{"formula": "thermal (non-plasma) ALD of MoSi2 on the Mo/Si-terminated tetragonal MoSi2(110) surface, MoF5 first, then SiH2I2", "case": "doses: 10 Pa for 2 s then 100 Pa for 10 s, with 5 s purges", "xc": "a mean-field microkinetic model on rev-vdW-DF2 (worse than guessing on published processes)", "remark": "this model missed its lab check; growth from the precursor alone may be false; some by-products' volatility is assumed; by-products leave only because the model's crowding weakens their binding; self-limited growth; the outcome rests on a by-product's vapour pressure, which is very unsure", "net GPC (Mo, 100 °C) [atoms/nm²]": 4.0, "net GPC (Si, 100 °C) [atoms/nm²]": 8.0}
{"formula": "clean hexagonal La2O3(0001) slab", "case": "ordered monolayer of the amine C8H19N (R-NH2 → RNH2*, R = octyl), packing density 4.99 molecules/nm², 2 per supercell", "xc": "BEEF-vdW on rev-vdW-DF2 geometries", "remark": "not checked against measurements", "energy of reaction per attached molecule starting from the unfunctionalised substrate and the gas (negative if downhill) [eV]": -0.38}
{"formula": "zircon-type HfSiO4", "case": "La dopant on a Hf site, charge +1, spin 1, about C1 symmetry, nucleus: O with 1 Si at 1.66 Å and 2 Hf at 2.19 to 2.29 Å, 2.25 Å from the atom with the most spin", "xc": "hybrid DFT (HSE06)", "remark": "the defect's images may have set the spin's place", "¹⁷O A_iso [MHz]": -27.1, "¹⁷O dipolar hyperfine coupling T (A∥ = a_iso + 2T) [MHz]": -28.9, "spin density integrated over the atom's Voronoi cell [electrons]": 0.345, "net s-electron spin within the atom's projector augmented-wave sphere [electrons]": 0.009, "Np↑ − Np↓ in the atom's PAW sphere [electrons]": 0.299}
{"formula": "Mn impurity in a Σ13 [-111](431) symmetric tilt boundary of BCC Mo", "case": "substituted for Mo, areal solute concentration 0.99 atoms/nm²", "xc": "PBEsol + Landauer transport", "remark": "the same calculation in r2SCAN missed its lab check on pure metals' clean boundaries; what a magnetic solute adds depends strongly on the functional; the functionals differ on the solute's moment; may not be converged", "change in specific resistance relative to the clean grain boundary [fΩ m²]": 0.009, "areal resistance [fΩ m²]": 0.779, "average reflection probability R [%]": 48.9, "Landauer conductance per unit area [×10¹⁵ S/m²]": 0.6271}